At the DFT-r2SCAN level, ThIrBC (space group P4/nmm) shows a L* value of 73, an a* (CIELAB colour) of 0.00, a yellowness (b*) of 0.00 and a CIELAB chroma C* of 0.00.
According to r2SCAN+rVV10, Rb2KPaI8 (space group P-1) has a Vzz at the Rb nucleus of 3.34 ×10²¹ V/m², a Rb quadrupolar asymmetry parameter ηQ of 0.58, a magnitude of e²qQ/h at the Rb site of 10.8 MHz, a highest Rb NQR frequency of 5.69 MHz, a Vzz at the K nucleus of -3.35 ×10²¹ V/m² and a K quadrupolar asymmetry parameter ηQ of 0.30.
According to DFT-r2SCAN, La4N2S3 (space group Pnnm) has a single-crystal elastic constant C44 of 48.6 GPa, a single-crystal elastic constant C55 of 45.3 GPa and a single-crystal elastic constant C66 of 29.8 GPa.
At the r2SCAN + SOC level, KCe2N3 (space group P63/mmc) shows a SOC-corrected r2SCAN band gap of 1.28 eV.
At the DFT-r2SCAN level, Hf3Pd5 (space group P4/mmm) shows a real dielectric function ε1(633 nm) of 4.2 and an imaginary permittivity ε″ at 633 nm of 8.1.
According to DFT-r2SCAN, RbAu4Ga4 (space group I4/m) has a cell volume per atom of 21.6 Å^3/atom.
At the r2SCAN+rVV10 level, AgGeTeS (space group Cm) shows a per-atom electron population of the occupied Ag(4d) states of 9.8, an occupied Ag 4d band center relative to the Fermi level of -3.55 eV, a per-atom electron population of the occupied Ge(4s) states of 1.6, an occupied Ge 4s band center relative to the Fermi level of -8.61 eV, a per-atom electron population of the occupied Ge(4p) states of 2.3 and a per-atom electron population of the occupied Te(5s) states of 1.8.
According to DFT-r2SCAN, CaZn2GaAl (space group Imm2) has a mean Bader charge on calcium atoms of 1.38 e, a mean Bader charge on zinc atoms of -0.59 e, a mean Bader charge on gallium atoms of -1.22 e and a mean Bader charge on aluminum atoms of 1.01 e.
At the DFT-r2SCAN level, Ca4Pt2AgAu (space group R-3m) shows an enthalpy of formation of -0.77 eV atom⁻¹.
At the r2SCAN+U level, MgV4O10 (space group Pmm2) shows a cell volume per atom of 12.3 Å^3/atom.
According to DFT-r2SCAN, BaLaAu2 (space group P4/mmm) has a Drude plasma energy ħΩ_p of 4.45 eV, a √⟨v_F²⟩ of 4.85 ×10⁵ m/s, a ρ·λ of 12.9 ×10⁻¹⁶ Ω m², an ωp,min of 4.23 eV, a largest intraband plasma frequency of 4.56 eV and a resistivity scaling figure of merit ρλ for the best axis of 12.4 ×10⁻¹⁶ Ω m².
At the r2SCAN+U+rVV10 level, Tl3Mn2Cl7 (space group I4/mmm) shows a hole effective mass in the ab plane of 9.6 m₀ and a c-axis hole effective mass of 1.9 m₀.
At the DFT-r2SCAN level, BaAcAg4 (space group P6/mmm) shows a σ_abs/V for a small spherical nanoparticle in water at λ = 400–700 nm of 37 μm²/μm³ and a σ_abs/V for a small spherical nanoparticle in water at λ = 700–1350 nm of 5.5 μm²/μm³.
At the DFT-HSE06 level, In5Sn2Bi (space group Pbam) shows a theoretical E_gap with SO coupling of 0.00 eV.
At the r2SCAN+rVV10 level, AgInSiSe4 (space group I-4) shows a conduction-band density-of-states effective mass of 0.20 m₀, an effective density of states in the conduction band at room temperature of 2.2e+18 per cm³, an energy separation between the two lowest conduction bands of 0.92 eV, a hole effective mass of 1.4 m₀, a density of states effective mass of holes of 3.9 m₀ and an effective DOS Nv (T = 300 K) of 1.9e+20 per cm³.
According to DFT-r2SCAN, LaHg2 (space group P6/mmm) has a ρλ figure of merit along the worst transport axis of 19.4 ×10⁻¹⁶ Ω m² and a transport spin polarization of 13 %.
According to r2SCAN+U, CsTiF4 (space group P4/nmm) has a mean Bader charge on cesium atoms of 0.94 e, a mean Bader charge on titanium atoms of 2.21 e and a mean Bader charge on fluorine atoms of -0.79 e.
According to DFT-r2SCAN, Ca2MnPd4As3 (space group P-4m2) has a theoretical band-gap energy of 0.00 eV.
According to DFT-r2SCAN, Mg3ZnGa3 (space group C2/m) has a modulus of rigidity of 22.9 GPa, a Young's modulus of elasticity of 60.9 GPa, a Poisson ratio of 0.33, a ρ_calc of 4.36 g/cc, a bulk modulus of 58.3 GPa and an A^U of 2.3.
According to DFT-r2SCAN, LiAc(SO4)2 (space group P-3m1) has a mean Bader charge on lithium atoms of 0.93 e, a mean Bader charge on actinium atoms of 2.44 e, a mean Bader charge on sulfur atoms of 4.10 e and a mean Bader charge on oxygen atoms of -1.45 e.
According to r2SCAN+rVV10, Hf2ZrSe6 (space group C2/m) has an electron effective mass m* of 0.44 m₀.
According to DFT-r2SCAN, ordered Ba0.5Ca0.5Pd (space group R-3m) has a ρλ figure of merit along the worst transport axis of 58.8 ×10⁻¹⁶ Ω m².
According to DFT-r2SCAN, Y2Pt8As (space group Amm2) has a real dielectric function ε1(633 nm) of -6.0 and an imaginary permittivity ε″ at 633 nm of 22.
At the DFT-r2SCAN level, Na3H2At (space group I4/mmm) shows a cell volume per atom of 21.1 Å^3/atom.